Simulation summary

With PBEsol+DMFT, we obtain for Ir3Ni (space group P4/mmm) a largest lasting moment of a d shell in the paramagnet of 0.150 μB, a largest instantaneous moment of a d shell of 1.061 μB and a mass enhancement of the quasiparticles of 1.184.
With PBEsol+DMFT, we obtain for GaNi₃Mn (space group C2/c, monoclinic) a largest lasting moment of a d shell in the paramagnet of 3.215 μB and a largest instantaneous moment of a d shell of 3.442 μB.
With PBEsol+DMFT, we obtain for a neutral Co-on-Sn antisite in CoPt9Sn2 (space group P4/mmm) (24-atom cell) (remark: not the ground state) a largest lasting moment of a d shell in the paramagnet of 1.936 μB and a largest instantaneous moment of a d shell of 2.099 μB.
With PBEsol+DMFT, we obtain for TiBr₂Cl (space group Ama2, orthorhombic) a largest lasting moment of a d shell in the paramagnet of 0.504 μB, a largest instantaneous moment of a d shell of 1.426 μB and a mass enhancement of the quasiparticles of 1.524.
With PBEsol+DMFT, we obtain for the (001) surface of VCoAs (space group Pnma) (10.3 Å film) a largest lasting moment of a d shell in the paramagnet of 1.342 μB, a largest instantaneous moment of a d shell of 2.308 μB and a mass enhancement of the quasiparticles of 1.974.
Calculations on Mn2FeGe (space group F-43m) with PBEsol+DMFT yield a largest lasting moment of a d shell in the paramagnet of 2.495 μB and a largest instantaneous moment of a d shell of 2.886 μB.
Calculations on MnTeMoO₆ (space group P2₁2₁2, orthorhombic) with PBEsol+DMFT (remark: not the ground state) yield a largest lasting moment of a d shell in the paramagnet of 4.840 μB and a largest instantaneous moment of a d shell of 4.856 μB.
With PBEsol+DMFT, we obtain for a substitutional N impurity at the C site (N_C) (next to 3 Hf and 3 V) in VHf₂C₃ (space group P3̄m1, trigonal) (substitution level 1/12) a largest lasting moment of a d shell in the paramagnet of 0.264 μB and a largest instantaneous moment of a d shell of 1.763 μB.